| crystal | case | method | remark | result |
|---|---|---|---|---|
| Ti(NMe2)4 adsorbed on bare Si0.5Ge0.5(100), with buckled dimers (p(2×2)) | coverage 0.82 per nm², intact | ωB97M-V//r2SCAN+rVV10 | the same calculation in r2SCAN+rVV10 missed its lab check; partly dissociated, with a bond stretched by over 18%; one random arrangement of the alloy | binding energy to the surface (negative if bound) -3.53 eV |
| I atom on Ni-terminated δ-Ni2Si(100) with axes b < a < c and a PF3 precoverage of 2.9 nm⁻² | in-plane cell area 1.05 nm² | optB88-vdW//rev-vdW-DF2 | the same calculation in rev-vdW-DF2 missed its lab check on clean surfaces | ΔE_ads (negative for stable adsorption) -2.90 eV; weakening of adsorption relative to the clean surface (positive if weaker) 0.17 eV |
| Rh(C5H7O2)3 adsorbed on the (100) facet of Rh | acac: acetylacetonate | RPBE//rev-vdW-DF2 | the same calculation in rev-vdW-DF2 missed its lab check | ΔE_ads (negative for stable adsorption) 0.83 eV; E_form using solid Rh and CH4, H2O and H2 gases as references 20.48 eV |
| HNMe2 adsorbed on α-cristobalite SiO2(101) with 4.9 OCH3 per nm² | not dissociated, surface concentration 0.61E14 cm-2 | RPBE-D3//r2SCAN+rVV10 | not checked against measurements; distant slab atoms move, so it may depend on the cell's size | binding energy to the surface (negative if bound) -0.38 eV |
| HCOOH adsorbed on Ru(0001) precovered with 1.3 dmpd per nm² | 1.59 nm² cell, dmpd: 2,4-dimethylpentadienyl | rev-vdW-DF2 | this method missed its lab check on clean surfaces | ΔE_ads (negative for stable adsorption) -0.79 eV |
| WCl5 on clean GaAs(110) | not dissociated, surface concentration 0.74E14 cm-2 | rev-vdW-DF2//r2SCAN+rVV10 | the same calculation in r2SCAN+rVV10 missed its lab check | binding energy to the surface (negative if bound) -1.54 eV |
| Al(CH3CH(CH2)CH3)2(N(CH3)2) adsorbed on Al-terminated D023-ZrAl3(110) | - | RPBE//rev-vdW-DF2 | the same calculation in rev-vdW-DF2 missed its lab check; some starts fell apart, so it may be short-lived | ΔE_ads (negative for stable adsorption) -0.38 eV; E_form using solid Al and CH4, NH3 and H2 gases as references 8.10 eV |
| SiH2I2 adsorbed on bare bixbyite In2O3(111) | coverage 0.56 per nm², intact | r2SCAN+rVV10 | not checked against measurements; at best metastable, as a reacted form is lower in r2SCAN+rVV10 | binding energy to the surface (negative if bound) -1.15 eV |